First-principles data

Calculations on S on N's site next to a vacancy of Ga in wurtzite GaN (space group P63mc) (charge +1, spin 3/2, about C3v symmetry, nucleus: Ga with 4 N at 1.94 to 1.95 Å, 3.49 Å from the atom with the most spin, mean of 3 alike) with DD-PBE0 on HSE06 geometries (remark: the ground state is unsure; the isotropic part lacks core polarization) yield an isotropic hyperfine parameter a(⁶⁹Ga) of -2.44 MHz and an anisotropic part (A∥ − a<sub>iso</sub>)/2 of the ⁶⁹Ga hyperfine interaction of 0.20 MHz.